crystal & space group & system & method & result \\
\hline
Ba2Au4Ge3Sb & P-4m2 & - & DFT-r2SCAN & unscreened intraband plasma energy 4.24 eV; lowest principal unscreened plasma frequency 2.93 eV; first (lowest) plasmon energy 11.64 eV; plasmonic figure of merit −ε′/ε″ at 633 nm 0.14; total solar absorptance of an opaque surface 41 %; light transmittance τ$_{v}$ of a 10 nm layer 34 % \\
CsAg$_{2}$VSe$_{4}$ & Ama2 & - & r²SCAN+rVV10 & number of electrons in occupied 5p states per Cs atom 6.0; Cs 5p-band center vs. VBM (occupied states) -8.36 eV; number of electrons in occupied 4d states per Ag atom 9.7; Ag 4d-band center vs. VBM (occupied states) -4.01 eV; number of electrons in occupied 3d states per V atom 3.8; V 3d-band center vs. VBM (occupied states) -2.55 eV \\
Nb3V3Ir2 & R32 & - & DFT-r2SCAN & bulk modulus 241 GPa \\
BiAlSe$_{2}$ & R-3m & - & r²SCAN+rVV10 & ε″ (interband, 0.5 eV) 0.00; ε″ (interband, 0.75 eV) 0.01; ε″ (interband, 1 eV) 0.37; ε″ (interband, 1.25 eV) 1.1; ε″ (interband, 1.5 eV) 2.1; ε″ (interband, 2 eV) 6.6 \\
Na$_{2}$CaUF$_{8}$ & I-4m2 & - & DFT-HSE06 & calculated lowest direct bandgap 3.52 eV \\
NaSrScCl6 & P-31c & - & r²SCAN+rVV10 & in-plane (ab) hole effective mass 6.6 m0; hole effective mass along the c axis 1.1 m0 \\
NbFe$_{4}$Au & F-43m & - & DFT-r2SCAN & real relative permittivity (n² − k²) at 633 nm -0.05; optical dielectric constant (imaginary part, 633 nm) 24 \\
LaRhS$_{3}$ & Pnma & - & DFT-r2SCAN & n-type DOS effective mass 2.5 m0; effective conduction band density of states (300 K) 9.7e+19 per cm³; energy distance from the lowest conduction band to the next 0.00 eV; hole eff. mass 1.3 m0; valence-band density-of-states effective mass 2.9 m0; 300 K effective density of valence-band states N$_{V}$ 1.2e+20 per cm³ \\
Sr$_{3}$BiP & Pnma & - & DFT-HSE06 & calculated lowest direct bandgap 1.20 eV; calculated fundamental gap including spin–orbit effects 0.90 eV; calculated min. direct gap (incl. SOC) 0.90 eV \\
PtCu$_{4}$Zn$_{3}$ & Pmma & - & DFT-r2SCAN & resistivity–mean free path product along the worst axis 12.0 ×10⁻¹⁶ Ω m² \\
MgCr$_{3}$Pd$_{12}$ & P4/mmm & - & DFT-r2SCAN & highest spin moment in any atom-centred sphere 3.46 μ_B \\
ErTiSi & P4/nmm & - & DFT-r2SCAN & second-order elastic constant C$_{11}$ 152 GPa; second-order elastic constant C$_{12}$ 90.2 GPa; second-order elastic constant C$_{13}$ 52.0 GPa; second-order elastic constant C$_{33}$ 194 GPa; second-order elastic constant C$_{44}$ 65.0 GPa; second-order elastic constant C$_{66}$ 101 GPa \\
AgPdSbO4 & Imma & - & DFT-HSE06 & calculated electronic band gap 1.6 eV \\
Na2RhH5 & Pnma & - & DFT-r2SCAN & shortest Rh–H bond length 1.60 Å; shortest Na–H bond length 2.34 Å \\
Au$_{4}$Ga$_{2}$Sn$_{5}$ & C2/m & - & DFT-r2SCAN & number of electrons in occupied 5s states per Sn atom 1.7; barycentre of the filled part of the Sn 5s band referenced to the Fermi energy -6.77 eV; number of electrons in occupied 5p states per Sn atom 2.4; barycentre of the filled part of the Sn 5p band referenced to the Fermi energy -3.38 eV \\
LaY$_{5}$Sb$_{6}$ & C2/m & - & r²SCAN+rVV10 & shortest Y–Sb bond length 3.06 Å; shortest La–Sb bond length 3.18 Å \\
Hf$_{3}$Ni$_{3}$Bi$_{4}$ & I-43d & - & DFT-r2SCAN & ΔE$_{hull}$ 110 meV/atom; cohesive energy 4.46 eV atom⁻¹; calculated density 12.91 g/cm^3; formation enthalpy with spin-orbit coupling -0.193 eV atom⁻¹ \\
C12H16Cl2N2O & P-1 & - & r²SCAN+rVV10 & effective mass of electrons 6.70 m0 \\
RbCdSb & P6$_{3}$/mmc & - & r²SCAN+rVV10 & ΔE$_{hull}$ 13 meV/atom; cohesive energy 2.15 eV atom⁻¹; calculated density 4.87 g/cm^3; formation enthalpy with spin-orbit coupling -0.495 eV atom⁻¹ \\
Y$_{2}$IrO$_{6}$ & P2$_{1}$/c & recoil-free γ-ray resonance absorption by iridium-193 & DFT-r2SCAN & Ir Mössbauer shift δ (w.r.t. Ir metal) 1.07 mm/s \\
TlCoPaSe$_{3}$ & Cmcm & - & r²SCAN+rVV10 & average net Bader charge per Tl atom 0.61 e; average net Bader charge per Co atom 0.35 e; average net Bader charge per Pa atom 1.96 e; average net Bader charge per Se atom -0.97 e \\
Sm2(CN2)NCl & Cmmm & - & r²SCAN shifted to the HSE06 gap & static refractive index n(0) 2.17; ε$_{∞}$ 4.72; index of refraction at 589 nm 2.25; optical anisotropy Δn in the long-wavelength limit 0.114; birefringence value (Δn) at λ = 589 nm 0.125; Abbe number 20 \\
Y$_{6}$InSe$_{3}$ & P2$_{1}$/m & - & r²SCAN+rVV10 & PDOS(E$_{F}$) of yttrium 4d orbitals per eV per atom of Y 0.71; PDOS(E$_{F}$) of indium 5s orbitals per eV per atom of In 0.011; PDOS(E$_{F}$) of indium 5p orbitals per eV per atom of In 0.21; PDOS(E$_{F}$) of selenium 4p orbitals per eV per atom of Se 0.049 \\
Eu(ClO4)3 & P63/m & - & DFT-r2SCAN & effective mass of electrons 17.00 m0 \\
Cs3AcAs2O6 & P-3m1 & - & DFT-r2SCAN & electric field gradient (EFG) V$_{zz}$ at actinium nuclei 8.16 ×10²¹ V/m²; (V$_{xx}$ − V$_{yy}$)/V$_{zz}$ at the Ac site 0.00; electric field gradient (EFG) V$_{zz}$ at arsenic nuclei -23.2 ×10²¹ V/m²; (V$_{xx}$ − V$_{yy}$)/V$_{zz}$ at the As site 0.00; magnitude of the As quadrupole coupling constant 174 MHz; highest As NQR frequency 87.1 MHz \\
VW2Se4S2 & P3m1 & - & DFT-HSE06 & calculated electronic band gap 0.0 eV \\
La$_{2}$Pd$_{5}$Zn$_{4}$ & Fmmm & - & DFT-r2SCAN & magnitude of the Zn quadrupole coupling constant 20.9 MHz; highest Zn NQR frequency 6.23 MHz \\
TlNiRhCl6 & P312 & - & r²SCAN+U+rVV10 & average volume per atom 26 Å³ per atom \\
ordered ScBr$_{1.5}$Cl$_{0.5}$ & C2/m & - & DFT-HSE06 & max. abs. magnetic moment per Sc atom (within atomic spheres) 0.55 μ_B \\
Ag$_{2}$Al$_{3}$ & R-3m & - & DFT-r2SCAN & width of the hyperbolic region 0.00 eV; mean imaginary part of the interband dielectric function from 800 to 2500 nm 72 \\
C$_{12}$H$_{6}$N$_{4}$ & P-1 & - & r²SCAN+rVV10 & second-order elastic constant C$_{44}$ 9.3 GPa; second-order elastic constant C$_{55}$ 9.9 GPa; second-order elastic constant C$_{66}$ 3.3 GPa; second-order elastic constant C$_{14}$ -1.4 GPa; second-order elastic constant C$_{15}$ -1.3 GPa; second-order elastic constant C$_{16}$ -0.7 GPa \\
BaPdZn$_{2}$Ga & P4/mmm & - & DFT-r2SCAN & m(Ba) 0.06 μ_B; m(Pd) 0.04 μ_B \\